Calculated properties

Task: estimate the r2SCAN+rVV10 result for BaGaAlS4 (space group P4/nbm).
Answer: VB1–VB2 splitting 0.00 eV